## Cu₅LuS₄ (P2/c, No. 13)
HSE06 hybrid DFT results
calculated minimum direct band gap: 2.34 eV
theoretical density: 6.07 g/cm3
E_compound − E_competing phases: 18 meV per atom
experimental value: Cu5LuS4 (hexagonal Cu5RTe4 type): density = 5.77 g/cm³ (direct density measurement)

## V₂CrSe₃ (P6₃/mcm, No. 193)
r2SCAN meta-GGA results
net magnetic moment μ: 0.7 μB per atom

## cubic zinc sulphide
G0W0 from r2SCAN results
calculated Eg,dir − Eg (G0W0, no excitonic effects): 0.00 eV

## AlCuSi₂P₄ (I4̄2m, No. 121)
r2SCAN+rVV10 results
formation enthalpy: -0.4 eV per atom

## Mg₂PoTe (I4̄2d, No. 122)
HSEsol results
net magnetic moment μ: 0.0 μB per atom

## Ag₃Mg₂Y (P3̄m1, No. 164)
r2SCAN meta-GGA results
shear modulus: 26 GPa
modulus of elasticity in tension: 69 GPa

## Th₂GdAs₂Te (P6₃/mmc, No. 194)
r2SCAN+rVV10 results
formation enthalpy: -1.5 eV per atom

## Pb₂Gd₂La₄C (I4/mmm, No. 139)
DFT (PBEsol) results
largest site-resolved magnetic moment: 6.86 μ_B
magnetisation μ0M: 0.00 T
magnitude of the spin polarisation P at the Fermi energy: 0.0 %
E(lowest non-FM order) − E(FM): -18 meV per magnetic atom

## PbU2O4Cl4 (C2/m)
r2SCAN+rVV10 results
shear modulus: 20 GPa
modulus of elasticity in tension: 51 GPa

## TiRbF₄ (P4/mbm, No. 127)
r2SCAN+U results
theoretical density: 3.60 g/cm3
E_compound − E_competing phases: 15 meV per atom

## Au₂KO₄ (I4₁/a, No. 88)
DFT (PBE) results
net magnetic moment μ: 0.1 μB per atom

## FeBr₂·2H₂O (C2/m, No. 12)
r2SCAN+U+rVV10 results
net magnetic moment μ: 0.0 μB per atom